Computed values

* polar o-HfO2 co-doped on the cation sublattice with Y (6.25%) and W (3.12%), 0 GPa, Hf29Y2WO64 quasirandom supercell, single configuration: r2SCAN+rVV10 (remark: not checked against measurements) calculated bandgap (counting any defect levels) 2.88 eV
* polar orthorhombic (Pca21) HfO2 with In on 6.25% of the cation sites and compensating vacancies on 1.56% of the O sites, (001) film at +2% biaxial strain, one quasi-random Hf30In2O63 cell, uniform polarization reversal through the tetragonal structure: HSE06 on r2SCAN+rVV10 geometries (remark: the tetragonal structure is no minimum here, so the path may pass by others) calculated bandgap (at the transition state) 5.25 eV
* Ba-doped rock-salt SrO (2 Ba replacing Sr in 16 formula units), one quasi-random cell, stress-free, space group Fmmm: HSE06 on r2SCAN+rVV10 geometries (remark: not checked against measurements) calculated bandgap 4.44 eV
* Ba,Nb co-doped antipolar orthorhombic Pbca HfO2 with 6.25% Ba and 12.5% Nb on the cation sites, 0 GPa, Hf26Nb4Ba2O64 quasirandom supercell, single configuration: HSE06 on r2SCAN+rVV10 geometries (remark: not checked against measurements) calculated bandgap (counting any defect levels) 3.71 eV
* antipolar o-Hf0.5Zr0.5O2 (Pbca) with 12.5% Tm cation substitution compensated by 3.12% vacancies on the O sublattice, 0 GPa, Hf14Zr14Tm4O62 quasirandom supercell, single configuration: HSE06 on r2SCAN+rVV10 geometries (remark: not checked against measurements; 4f levels left out) calculated bandgap (counting any defect levels) 5.33 eV
* wurtzite AlN with Ca on 16.7% of the cation sites and Hf on 16.7% of the cation sites, (0001) film at -3% biaxial strain, one quasi-random Al32Ca8Hf8N48 cell, lowest unconstrained path found for polarization reversal in 48 formula units: HSE06 on r2SCAN+rVV10 geometries calculated bandgap (at the transition state) 3.20 eV
* cadmium-doped ZnO, hexagonal BN-like polymorph with planarity enforced, 25% cation-site doping, epitaxial constraint: wurtzite-phase (0001), biaxial strain 0%, single quasirandom configuration, Zn36Cd12O48: DFT (PBEsol) (remark: the same calculation in HSE06 missed its lab check) calculated bandgap (counting any defect levels) 0.50 eV
* La-doped m-HfO2 (P21/c, 6.25% cation substitution, 1.56% of O sites vacant for charge compensation, dopants filling successive cation planes normal to the polar-phase c axis), σ = 0, Hf30La2O63 supercell: HSE06 hybrid DFT (remark: not checked against measurements) calculated bandgap (counting any defect levels) 5.14 eV
* HfO2:Ce (Pca2₁, Ce on 12.5% of cation sites), Hf28Ce4O64 SQS supercell, one configuration, matched to the polar phase's (111) plane at -2% biaxial strain, own lowest-energy orientation: r2SCAN+rVV10 (remark: not checked against measurements) calculated bandgap (counting any defect levels) 2.39 eV
* PtSSe (Se-Pt-S from the bottom) on HfS2 bilayer with both layers on AbC sites, atomic planes listed from the bottom, A/B/C for anions, layers strained to share one in-plane unit cell: optB86b-vdW (remark: not checked against measurements) calculated bandgap 0.49 eV
* Be-Ge co-doped wurtzite AlN with 25% Be and 25% Ge on the cation sites, 0 GPa, Al24Be12Ge12N48 quasirandom supercell, single configuration: HSE06 on r2SCAN+rVV10 geometries (remark: this method missed its lab check) calculated bandgap (counting any defect levels) 4.09 eV
* Hf0.5Zr0.5O2:Ba (3.12 cat%) in the monoclinic P21/c phase with compensating V_O on 1.56% of sites, Zr16Hf15BaO63 SQS supercell, one configuration, matched to the polar phase's (111) plane at +2% biaxial strain, own lowest-energy orientation: r2SCAN meta-GGA (remark: not checked against measurements) calculated bandgap (counting any defect levels) 4.33 eV
* (Zn, O)-codoped rock-salt Al0.67Sc0.33N with 4.17% of the cations replaced by Zn and 4.17% of the anions by O, 0 GPa, Al30Sc16Zn2N46O2 quasirandom supercell, single configuration: HSE06 on r2SCAN+rVV10 geometries (remark: this method missed its lab check) calculated bandgap (counting any defect levels) 2.64 eV
* zinc blende Al0.67Sc0.33N with Si on 2.08% of the cation sites and C on 2.08% of the anion sites, stress-free, one quasi-random Al31Sc16SiCN47 cell: r2SCAN+rVV10 (remark: the same calculation in HSE06 missed its lab check) calculated bandgap (counting any defect levels) 2.60 eV
* bilayer with PtSe2 below and SnSSe above, AbC BaC stacking, SnSSe layered S-Sn-Se from the bottom, atomic planes listed from the bottom, A/B/C for anions, layers strained to share one in-plane unit cell: r2SCAN+rVV10 (remark: not checked against measurements) calculated bandgap 0.67 eV
* rock salt GaN with Mg on 25% of the cation sites and Ge on 25% of the cation sites, stress-free, one quasi-random Ga24Mg12Ge12N48 cell: HSE06 on r2SCAN+rVV10 geometries (remark: this method missed its lab check) calculated bandgap (counting any defect levels) 2.46 eV
* Al,P co-doped antipolar orthorhombic Pbca HfO2 with 3.12% Al and 3.12% P on the cation sites, 0 GPa, Hf30AlPO64 quasirandom supercell, single configuration: HSE06 on r2SCAN+rVV10 geometries (remark: not checked against measurements) calculated bandgap (counting any defect levels) 5.77 eV
* vacancy-compensated Gd-doped Pca2₁ HfO2, Gd on 6.25% of cation sites and vacancies on 1.56% of O sites, (111) film, -3% biaxial strain, Hf30Gd2O63 SQS cell, homogeneous polarization switching via Pbcm with O crossing the cation planes: HSE06 on r2SCAN+rVV10 geometries (remark: 4f levels left out) calculated bandgap (at the transition state) 4.73 eV
* vacancy-compensated Al-doped Pca2₁ ZrO2, Al on 12.5% of cation sites and vacancies on 3.12% of O sites, (001) thin film under +2% biaxial strain, one quasirandom Zr28Al4O62 supercell: DFT (PBEsol) (remark: not checked against measurements; the polar phase is strongly distorted; a more distorted form of the stress-free polar phase is lower) calculated bandgap (counting any defect levels) 3.66 eV
* Pca2₁ HfO2:N (3.12% anion-site substitution, 1.56% of O sites vacant for charge compensation), (001) film, -2% biaxial strain, Hf32O61N2 supercell, uniform switching with polar and spacer layers exchanging roles: HSE06 on r2SCAN+rVV10 geometries calculated bandgap (at the transition state) 4.82 eV
* Sr-Sn co-doped wurtzite AlN with 8.33% Sr and 8.33% Sn on the cation sites, zero stress, single Al40Sr4Sn4N48 SQS, lowest-energy unconstrained switching path found, 48 f.u. reversed: HSE06 on r2SCAN+rVV10 geometries calculated bandgap (at the transition state) 2.78 eV
* perovskite superlattice with SrZrO3 and BaZrO3 layered parallel to the (111) plane, 2 + 2 cation planes per period, cell relaxed to zero stress, P-1: HSE06 on r2SCAN+rVV10 geometries (remark: not checked against measurements) calculated bandgap 5.01 eV
* antipolar o-ZrO2 (Pbca) with 6.25% Ga cation substitution compensated by 1.56% vacancies on the O sublattice, Zr30Ga2O63 SQS supercell, one configuration, matched to the polar phase's (001) plane at +1% biaxial strain, own lowest-energy orientation: HSE06 on r2SCAN+rVV10 geometries (remark: not checked against measurements) calculated bandgap (counting any defect levels) 5.19 eV
* vacancy-compensated La-doped Pca2₁ Hf0.75Zr0.25O2, La on 6.25% of cation sites and vacancies on 1.56% of O sites, no applied stress, one quasirandom Hf23Zr7La2O63 supercell, single-domain homogeneous reversal by way of the T phase (P4_2/nmc): HSE06 on r2SCAN+rVV10 geometries (remark: the tetragonal structure is distorted) calculated bandgap (at the transition state) 5.76 eV
* polar o-ZrO2 co-doped on the cation sublattice with Al (6.25%) and Ta (6.25%), Zr28Al2Ta2O64 SQS supercell, one configuration, matched to the polar phase's (001) plane at 0% biaxial strain, own lowest-energy orientation: DFT (PBEsol) (remark: not checked against measurements) calculated bandgap (counting any defect levels) 3.66 eV
* MgO/ZnO superlattice (rock salt, (110) orientation), 2 and 1 cation planes in turn, stress-free, space group Immm: r2SCAN+rVV10 (remark: not checked against measurements) calculated bandgap 3.66 eV
* orthorhombic Pca2_1 HfO2:Sr (3.12% of cation sites) with compensating vacancies on 1.56% and additional uncompensated vacancies on 3.12% of the O sites, 0 GPa, Hf31SrO61 quasirandom supercell, single configuration: HSE06 hybrid DFT (remark: not checked against measurements) calculated bandgap (counting any defect levels) 2.43 eV
* bilayer of H-MoSeTe (Se-Mo-Te from the bottom) in AbA BcB stacking, sites labeled bottom to top, uppercase for anions and lowercase for cations: optB86b-vdW (remark: not checked against measurements) calculated bandgap 0.85 eV
* rock salt Al0.75Sc0.25N with Zn on 4.17% of the cation sites and Hf on 4.17% of the cation sites, stress-free, one quasi-random Al32Sc12Hf2Zn2N48 cell: r2SCAN+rVV10 (remark: the same calculation in HSE06 missed its lab check) calculated bandgap (counting any defect levels) 1.85 eV
* perovskite superlattice with SrTiO3 and SrHfO3 layered parallel to the (110) plane, m = 3 and n = 1 cation layers, stress σ = 0, P21: DFT-LDA (remark: not checked against measurements) calculated bandgap 2.35 eV
* GaN, layered hexagonal, buckling suppressed by constraint, cation-site dopants Ca (8.33%) and Zr (8.33%), epitaxial constraint: wurtzite-phase (0001), biaxial strain +2%, single quasirandom configuration, Ga40Ca4Zr4N48: r2SCAN meta-GGA (remark: the same calculation in HSE06 missed its lab check) calculated bandgap (counting any defect levels) 1.70 eV
* zinc blende AlN with Sr on 25% of the cation sites and Ge on 25% of the cation sites, stress-free, one quasi-random Al24Sr12Ge12N48 cell: r2SCAN meta-GGA (remark: the same calculation in HSE06 missed its lab check) calculated bandgap (counting any defect levels) 0.91 eV